Computed values

| formula | symmetry | case | theory | remark | result |
|---|---|---|---|---|---|
| tungsten titanium telluride WTiTe4 | P-6m2 | substitutional antimony impurity at the tellurium site (Sb_Te) (next to 3 W), 1-in-16 replacement | rev-vdW-DF2 | - | density of states N(E) averaged over approximately E_F ± 0.4 eV 0.580 states/eV per atom |
| titanium palladium silicide TiPdSi2 | Pmc21 | neutral vacant titanium site (Va_Ti), 32-atom host supercell | GGA-PBEsol | - | density of states N(E) averaged over approximately E_F ± 0.4 eV 0.469 states/eV per atom |
| L1₀-ordered AuAg | - | - | GGA-PBE | - | density of states N(E) averaged over approximately E_F ± 0.4 eV 0.277 states/eV per atom; G_VRH 27.38 GPa; Young's modulus (Voigt–Reuss–Hill average) 76.11 GPa; mixing enthalpy (reference states: Ag and Au, both in space group Fm-3m) -61.71 meV per atom |
| ZrSi2 | Cmcm | under +1.2% of biaxial strain in the (001) plane | GGA-PBE | - | density of states N(E) averaged over approximately E_F ± 0.4 eV 0.259 states/eV per atom |
| rhodium nickel arsenide RhNiAs | P4/nmm | - | r²SCAN | - | density of states N(E) averaged over approximately E_F ± 0.4 eV 0.228 states/eV per atom |
| Zr4CN3 | Pmmm | neutral vacant carbon site (Va_C), 32-atom host supercell | DFT-LDA | - | density of states N(E) averaged over approximately E_F ± 0.4 eV 0.330 states/eV per atom |
| vanadium molybdenum telluride VMo3Te8 | Pm | - | rVV10 | - | density of states N(E) averaged over approximately E_F ± 0.4 eV 0.443 states/eV per atom |
| hafnium tantalum selenide HfTaSe4 | P-3m1 | substitutional arsenic impurity at the selenium site (As_Se) (next to 3 Hf), 1-in-16 replacement | r²SCAN+D3(BJ) | - | density of states N(E) averaged over approximately E_F ± 0.4 eV 0.346 states/eV per atom |
| WReS3Te | P21/m | - | r²SCAN | - | density of states N(E) averaged over approximately E_F ± 0.4 eV 0.358 states/eV per atom |
| MoSi2C3 | P3m1 | substitutional phosphorus impurity at the silicon site (P_Si) (site 2 of 4), 1-in-16 replacement | rev-vdW-DF2 | - | density of states N(E) averaged over approximately E_F ± 0.4 eV 0.254 states/eV per atom |
| platinum nickel telluride PtNiTe2 | R3m | neutral nickel-on-platinum antisite defect (Ni_Pt), biaxial ε_∥ = +1.5% on (0001), 28 atoms/cell | rev-vdW-DF2 | - | density of states N(E) averaged over approximately E_F ± 0.4 eV 0.545 states/eV per atom |
| Cr-Fe compound CrFe3 | Fm-3m | - | r²SCAN | doubtful | density of states N(E) averaged over approximately E_F ± 0.4 eV 0.824 states/eV per atom; spin polarization near E_F 10.39 %; largest local spin magnetic moment μ_spin 2.652 Bohr magnetons |
| Mg-In compound MgIn3 | I4/mmm | substitutional gallium impurity at the indium site (Ga_In) (site 1 of 2), 1-in-27 replacement | GGA-PBE | - | density of states N(E) averaged over approximately E_F ± 0.4 eV 0.454 states/eV per atom |
| Fe5Co2Pd3 | P4/mmm | - | PW91 | - | density of states N(E) averaged over approximately E_F ± 0.4 eV 0.804 states/eV per atom; spin polarization near E_F -64.53 %; largest local spin magnetic moment μ_spin 3.107 Bohr magnetons |
| C15 ZrV2 | Fd-3m | Ta substituting for V, 1 in 16 | RPBE | doubtful | density of states N(E) averaged over approximately E_F ± 0.4 eV 1.791 states/eV per atom |
| WSiC2 | P63mc | neutral Si vacancy, 32-atom cell | GGA-PBE | - | density of states N(E) averaged over approximately E_F ± 0.4 eV 0.373 states/eV per atom |